Computed values

We ran LDA on Zr<sub>3</sub>O [R32, #155] (ε_[11-20] = -3%, uniaxial) and found that its density of electronic states g(E) within roughly 0.4 eV on either side of the Fermi level is 0.649 states/eV per atom, its strain energy is 7.056 meV/atom and its uniaxial stress (tension positive) is -4.095 GPa.
When MoPtS<sub>4</sub> [P-3m1, #164] (ε_[0001] = -1%, uniaxial) is calculated with GFN1-xTB (tight binding), the density of electronic states g(E) within roughly 0.4 eV on either side of the Fermi level is 0.397 states/eV per atom.
When Fe<sub>9</sub>Pt<sub>2</sub>Ge [Cmmm, #65] (uniaxial strain ∥ [100]: -1.5%, transverse dimensions constant) is calculated with GGA-PBE, the density of electronic states g(E) within roughly 0.4 eV on either side of the Fermi level is 0.970 states/eV per atom, the spin polarization P close to the Fermi level is -35.33 %, the largest single-site spin moment (m<sub>max</sub>) is 2.617 μ_B, the strain energy is 2.604 meV/atom and the uniaxial stress (tension positive) is -4.638 GPa.
When C36 Laves phase NbCo<sub>2</sub> (uniaxial strain ∥ [1-100]: +2.4%, transverse dimensions constant) is calculated with r²SCAN, the density of electronic states g(E) within roughly 0.4 eV on either side of the Fermi level is 1.464 states/eV per atom, the strain energy is 8.573 meV/atom and the uniaxial stress (tension positive) is 9.368 GPa.
When Sr2Pd5Cd5 [P-6m2] (+2.4% biaxial strain in the (0001) plane) is calculated with GGA-PBE, the density of electronic states g(E) within roughly 0.4 eV on either side of the Fermi level is 0.417 states/eV per atom and the avg. in-plane stress (+ = tension) is 2.102 GPa.
When Mo<sub>3</sub>Ru<sub>3</sub>Al<sub>5</sub> [Cm, #8] ((001) biaxial strain, ε = -2.4%) is calculated with LDA, the density of electronic states g(E) within roughly 0.4 eV on either side of the Fermi level is 0.689 states/eV per atom, the strain energy is 14.36 meV/atom and the avg. in-plane stress (+ = tension) is -7.124 GPa.
When tetragonal Tl<sub>2</sub>Ba<sub>2</sub>CuO<sub>6</sub> is calculated with LDA (remark: doubtful), the density of electronic states g(E) within roughly 0.4 eV on either side of the Fermi level is 0.137 states/eV per atom.
When ordered W<sub>0.5</sub>Mo<sub>0.5</sub>Al<sub>5</sub> [P312, #149] (shear strain of +1.12% between the [11-20] and [1-100] directions) is calculated with PBE+rVV10L, the density of electronic states g(E) within roughly 0.4 eV on either side of the Fermi level is 0.182 states/eV per atom.